* Cl₆GaNa₂Ti (P1): HSE06 hybrid DFT computed minimum vertical gap between the valence and conduction bands 2.52 eV